With r2SCAN+rVV10, we obtain for MgIn2S4 (I-42m) a rms displacement along one axis at 0 K (Mg) of 0.061 Å, a rms displacement along one axis at 0 K (In) of 0.042 Å and a rms displacement along one axis at 0 K (S) of 0.055 Å. Calculations on Ce3MgAlS7 (P6_3) (at 600 K) with DFT (r2SCAN) yield a lattice thermal conductivity of 1.1 W/(m K), an isotopically pure lattice thermal conductivity of 1.1 W/(m K), a lattice thermal conductivity in 100 nm grains of 0.90 W/(m K), a lattice thermal diffusivity of 0.60 mm²/s, an isochoric heat capacity of 1.78 MJ/(m³ K) and a heat capacity weighted anharmonic linewidth percent of frequency of 4.7. Calculations on hole carriers in BiInO3 (Pcca) with r2SCAN+SOC yield a Seebeck coefficient at 300 K (doping 1e+18 per cm³) of 694 μV/K, a Seebeck coefficient at 300 K (doping 1e+19 per cm³) of 497 μV/K, a Seebeck coefficient at 300 K (doping 1e+20 per cm³) of 305 μV/K and a Seebeck coefficient at 300 K (doping 1e+21 per cm³) of 140 μV/K. With r2SCAN+U, we obtain for spinel Co3O4 a mean phonon frequency (Co) of 312 cm-1 and a mean phonon frequency (O) of 535 cm-1. Calculations on Cu2BeGeS4 (I-42m) with DFT (r2SCAN) yield a thermal pressure at 300 K (a) of 2.3 MPa/K, a thermal pressure at 300 K (b) of 2.3 MPa/K and a thermal pressure at 300 K (c) of 2.8 MPa/K. With r2SCAN+rVV10, we obtain for RbKNa2S2 (P4mm) a mean on site force constant (Rb) of 35 N/m, a mean on site force constant (K) of 24 N/m, a mean on site force constant (Na) of 49 N/m and a mean on site force constant (S) of 61 N/m. Calculations on La2ScRhO6 (P2_1/c) (at 300 K) with DFT (r2SCAN) yield a lattice thermal conductivity of 4.9 W/(m K), an isotopically pure lattice thermal conductivity of 4.9 W/(m K), a lattice thermal conductivity in 100 nm grains of 3.0 W/(m K), a lattice thermal diffusivity of 1.9 mm²/s, an isochoric heat capacity of 2.60 MJ/(m³ K) and a heat capacity weighted anharmonic linewidth percent of frequency of 2.2. With DFT (r2SCAN), we obtain for Cu2BeSnS4 (I-42m) an isochoric specific heat at 298 K of 0.455 J/(g K). With DFT (r2SCAN), we obtain for AgInF4 (Cmmm) a strongest infrared line of 504 cm-1, a strongest infrared line's intensity of 343 km/mol, a total infrared intensity of 1150 km/mol and a highest polar longitudinal frequency of 572 cm-1. Calculations on SrP (P-62m) with HSE06+SOC yield a undoped Seebeck coefficient (a, 600 K) of 187 μV/K, a undoped Seebeck coefficient (a, 900 K) of 200 μV/K, a undoped Seebeck coefficient (c, 600 K) of -589 μV/K and a undoped Seebeck coefficient (c, 900 K) of -428 μV/K. With DFT (r2SCAN), we obtain for Bi4V2O11 (Cm) a spontaneous polarisation of 69.1 μC/cm², a switching barrier upper bound of 52.8 meV/atom, a polar well depth upper bound of 52.8 meV/atom, an ideal switching field upper bound of 13.4 MV/cm and a non-polar reference's energy above the crystal of 52.8 meV/atom. With HSE06+SOC, we obtain for n-type conduction in K4Na2TeO6 (P2_1/c) a Seebeck coefficient at 600 K (doping 1e+18 per cm³) of -479 μV/K, a Seebeck coefficient at 600 K (doping 1e+19 per cm³) of -284 μV/K and a Seebeck coefficient at 600 K (doping 1e+20 per cm³) of -114 μV/K. With r2SCAN+SOC, we obtain for n-type conduction in AgGa5Te8 (C2) (remark: The undoped crystal's own electrons and holes change the coefficient by 10 μV/K or more up to 10¹⁹ per cm³ at 600 K and up to 10¹⁹ at 900 K, and the second set's often at heavier doping and lower temperature too. Those values hang on the gap, and on giving electrons and holes the same relaxation time. r2SCAN usually makes a gap too narrow. HSE06 gives these bands a gap of 0.56 eV) a Seebeck coefficient at 300 K (doping 1e+18 per cm³) of -262 μV/K, a Seebeck coefficient at 300 K (doping 1e+19 per cm³) of -120 μV/K and a Seebeck coefficient at 300 K (doping 1e+20 per cm³) of -53 μV/K. With r2SCAN+SOC, we obtain for electrons in InOCl (Pmmn) a highest power factor over relaxation time (300 K) of 2.4 ×10¹⁰ W/(m K² s), a highest power factor over relaxation time (600 K) of 6.7 ×10¹⁰ W/(m K² s) and a highest power factor over relaxation time (900 K) of 12 ×10¹⁰ W/(m K² s). With HSE06+SOC, we obtain for ordered InSe0.5S0.5 (R3m) a undoped carriers of each sign (300 K) of 1.4e+15 per cm³, a undoped carriers of each sign (600 K) of 5e+17 per cm³ and a undoped carriers of each sign (900 K) of 5e+18 per cm³. With r2SCAN+U, we obtain for layered LiCoO2 (R-3m) (at 300 K) a cubic forces at classical thermal displacements percent of harmonic of 14, a four phonon percent of heat carrying phonons scattering of 16 and a tunnelling percent of conductivity of 1.